According to rev-vdW-DF2//r2SCAN+rVV10, the etch step (*Si)GeH2(OH) + HF(g) + H2O(g) → *SiH + GeH2F(OH)(g) + H2O(g) (HF breaking the last Ge-Si back bond, with H2O as the proton's relay) on Si(111), with one H on each top Si atom (1.15 nm² cell) (remark: not checked against measurements; the reference surface relaxed to a lower form) has a co-adsorption energy of the two reactant molecules (negative if bound) of -0.94 eV, a reaction energy from separated reactants to separated products of -0.17 eV, an energy of the adsorbed products relative to the separated reactants of -0.65 eV and a total desorption energy of the two gaseous products of 0.48 eV.

At the HSE06-D3(BJ)//r2SCAN+rVV10 with a ωB97M-V cluster correction level, the etch step (*O)3SiCl + HF(g) + HF(g) → (*O)2SiClF + *OH + HF(g) (HF breaking the Si-O back bond, with a second HF as the proton's relay) on α-cristobalite SiO2(101) with 4.9 Cl per nm² (1.63 nm² cell) (remark: not checked against measurements) shows a co-adsorption energy of the two reactant molecules (negative if bound) of -0.53 eV, a reaction energy from separated reactants to separated products of 0.61 eV and an energy of the adsorbed products relative to the separated reactants of 0.43 eV.

At the rev-vdW-DF2//r2SCAN+rVV10 level, the etch step (*N)2Si(OH)2 + H2O(g) + H2O(g) → (*N)Si(OH)3 + *NH + H2O(g) (H2O breaking the Si-N back bond, with a second H2O as the proton's relay; once the site has reacted with 1 H2O) on β-Si3N4(10-10) with 4.5 NH2 and 4.5 NH per nm² (1.32 nm² cell) (remark: not checked against measurements) shows a co-adsorption energy of the two reactant molecules (negative if bound) of -1.36 eV, a reaction energy from separated reactants to separated products of -0.12 eV, an overall reaction energy at the best site identified (reactants and products both separated) of -0.40 eV and an energy of the adsorbed products relative to the separated reactants of -0.59 eV.

At the RPBE//r2SCAN+rVV10 level, the etch step *Zn + *OH + HF(g) + NH3(g) → *Zn-F + H2O(g) + NH3(g) (HF turning OH into H2O, with NH3 as the proton's relay, with its F going to Zn) on amorphous InGaZnO4 slab with an areal density of 6.9 OH per nm² (1.16 nm^2 surface supercell) (remark: not checked against measurements; one patch of a glass that a learned potential made; the surface is metastable, as it has a lower form) shows a co-adsorption energy of both molecules before reaction (negative if bound) of -0.44 eV, a reaction energy from the separated reactants to the separated products of 0.29 eV and a ΔE (separated reactants → separated products, best site) of -0.33 eV.

According to rev-vdW-DF2//r2SCAN+rVV10, the etch step (*C)2Si(OH)2 + H2O(g) + H2O(g) → (*C)Si(OH)3 + *CH + H2O(g) (H2O breaking the Si-C back bond, with a second H2O as the proton's relay; once the site has reacted with 1 H2O) on SiC (4H polytype, (0001) surface, each top Si singly H-terminated) (supercell cross-section 0.98 nm²) (remark: not checked against measurements; on the hexagonally stacked one of this polytype's two terraces) has a co-adsorption energy of the two reactant molecules (negative if bound) of -0.97 eV, a reaction energy from separated reactants to separated products of -0.41 eV, an energy of the adsorbed products relative to the separated reactants of -0.88 eV and a desorption energy of the gas-phase product of 0.47 eV.

At the RPBE//r2SCAN+rVV10 level, the etch step (*Ge)2(*GeH)Si(OH) + H2O(g) + H2O(g) → (*Ge)(*GeH)Si(OH)2 + *GeH + H2O(g) (H2O breaking the Si-Ge back bond, with a second H2O as the proton's relay) on Si0.5Ge0.5(100) with each Si–Ge dimer capped by OH at Si and H at Ge, alternating sides along the row (at the silicon atom that originally has one 1.66 Å Si-O bond and 2.39, 2.39 and 2.46 Å Si-Ge bonds, losing the 2.39 Å bond, 1.22 nm² per cell) (remark: not checked against measurements; one random arrangement of the alloy) shows a co-adsorption energy of the two reactant molecules (negative if bound) of -0.57 eV, a reaction energy from separated reactants to separated products of 0.15 eV, an overall reaction energy at the best site identified (reactants and products both separated) of 0.05 eV, an energy of the adsorbed products relative to the separated reactants of 0.16 eV and a desorption energy of the gas-phase product of -0.01 eV.